Simulation summary

When gallium telluride (Ga7Te10) (space group R32, no. 155) is calculated with optB88-vdW, the computed widest gap near the Fermi level is 0.887 eV and the computed gap between filled and empty levels is 0.887 eV.

When the (110) facet of SrCa5Zn4 intermetallic (space group P4/mmm, no. 123) (7.8 Å slab) is calculated with DFT-PBEsol, the computed band gap is 0.00 eV.

When lithium uranium oxide (LiUO3) (space group R3c, no. 161) is calculated with vdW-DF2, the largest spin moment on one atom is 1.046 μB.

When a neutral N vacancy defect (site 1 of 2) in zirconium niobium vanadium nitride (ZrNb4VN6) (space group R3, no. 146) (supercell size: 48 atoms) is calculated with DFT-HSE06, the density of states within about 0.4 eV of the Fermi level is 0.251 states/eV per atom.

When Pt2AuZn6 intermetallic (space group C2/m, no. 12) is calculated with HSE12s, the computed band gap is 0.00 eV.

We ran MS1 on a sheet of AsP (space group P21/m) (1 layer) (remark: doubtful: it includes the strain energy of another functional's geometry) and found that its formation energy is 0.03 eV per atom.

We ran DFT-PBEsol on the (11-20) facet of SrMgPd4Sn2 intermetallic (space group R-3m, no. 166) (11.3 Å slab) (remark: doubtful) and found that its density of states within about 0.2 eV of the Fermi level is 0.480 states/eV per atom.

When PbFCl-type NdSeF (100) (6.0 Å slab) is calculated with DFT-PBEsol, the magnetic moment is 1.00 μB per atom.

We ran HSE12 on substitutional Sb on the Mg site in magnesium copper tin sulfide (MgCuSnS4) (space group Imma, no. 74) (1/4 substitution) and found that its density of states within about 0.4 eV of the Fermi level is 0.296 states/eV per atom.

When substitutional Mn on the Ru site in magnesium ruthenium germanide (MgRu2Ge2) (space group I4/mmm, no. 139) (1/10 substitution) is calculated with DFT-PBEsol, the substitution energy is 0.80 eV.

We ran DFT-HSE06 on Ti6MoCo5 intermetallic (space group Cmmm, no. 65) (remark: doubtful: it includes the strain energy of another functional's geometry) and found that its formation energy is -0.12 eV per atom.

We ran DFT (LDA) on AuTe2Br (space group P1) and found that its computed band gap is 0.00 eV.

We ran WC on LiMgCl2Br (010) (space group P21/m, no. 11) (5.6 Å slab) and found that its electron affinity is 2.13 eV.

When the (110) facet of TiTaMoAl intermetallic (space group P4mm, no. 99) (4.6 Å slab) is calculated with DFT-PBEsol, the density of states within about 0.2 eV of the Fermi level is 1.200 states/eV per atom.

We ran DFT-PBEsol on the (110) facet of tungsten molybdenum silicide (WMoSi2) (space group P4mm, no. 99) (8.9 Å slab) and found that its work function is 4.56 eV.

When In4SbSe3 (space group I4/mmm, no. 139) is calculated with DFT-r2SCAN, the density of states within about 0.4 eV of the Fermi level is 0.322 states/eV per atom.

When the (10-10) facet of calcium zinc oxide (CaZnO2) (space group P3121, no. 152) (15.7 Å slab) is calculated with DFT-PBEsol, the surface energy is 0.98 J/m².

When SrPdMnGe2 (space group I-4m2) is calculated with rev-vdW-DF2, the density of states within about 0.2 eV of the Fermi level is 0.543 states/eV per atom, the spin polarisation near the Fermi level is 14.25 % and the largest spin moment on one atom is 3.052 μB.

We ran r2SCAN+rVV10 on the (111) facet of PdZn3 intermetallic (space group Pm-3m, no. 221) (8.8 Å slab) and found that its work function is 4.73 eV.

We ran DFT (LDA) on a sheet of AlOCl (space group Pca21) (2 layers) and found that its electron affinity is 4.07 eV.

When substitutional Pt on the Rh site in scandium rhodium silicide (ScRhSi3) (space group Cmmm, no. 65) (with 25% platinum) is calculated with DFT-HSE06, the density of states within about 0.4 eV of the Fermi level is 0.278 states/eV per atom.

We ran DFT-HSE06 on a (001) film of NbNi2 (about 11 Å thick (on the ordered crystal's own axes), with V for the outermost Nb) and found that its computed band gap is 0.00 eV.

We ran DFT-r2SCAN on Rb4CaCdSn2 intermetallic (space group C2/m, no. 12) and found that its mean distance from Cd to its 2 nearest neighbours is 2.796 Å and its mean distance from Ca to its 2 nearest neighbours is 3.109 Å.

When ScRuAl5 intermetallic (space group P4/mmm, no. 123) is calculated with WC, the density of states within about 0.4 eV of the Fermi level is 0.379 states/eV per atom.